DFT results

wurtzite cadmium sulfide, Cr atom occupying a Cd lattice site (CrCd) / r2SCAN+rVV10 / Bader charge on Cr for defect charge state q = +2: 1.46 e / Bader charge on Cr for defect charge state q = +1: 1.41 e / Bader charge on Cr for defect charge state q = 0: 1.23 e
tetragonal perovskite lead titanate, Cr at an interstitial site ($\mathrm{Cr_{i}}$) / r2SCAN / Bader charge on Cr for defect charge state q = +5: 1.93 e / Bader charge on Cr for defect charge state q = +4: 1.86 e / Bader charge on Cr for defect charge state q = +3: 1.64 e / Bader charge on Cr for defect charge state q = +2: 1.39 e
monoclinic HZO (P2$_{1}$), Cr atom occupying a Hf lattice site (CrHf), an ordered alloy / r2SCAN / Bader charge on Cr for defect charge state q = +2: 2.28 e / Bader charge on Cr for defect charge state q = +1: 2.18 e / Bader charge on Cr for defect charge state q = 0: 2.07 e / Bader charge on Cr for defect charge state q = -1: 1.88 e / Bader charge on Cr for defect charge state q = -2: 1.52 e
ferroelectric lithium niobate, Cr atom occupying a Li lattice site (CrLi) / r2SCAN / Bader charge on Cr for defect charge state q = +5: 2.29 e / Bader charge on Cr for defect charge state q = +4: 2.21 e / Bader charge on Cr for defect charge state q = +3: 2.09 e / Bader charge on Cr for defect charge state q = +2: 1.88 e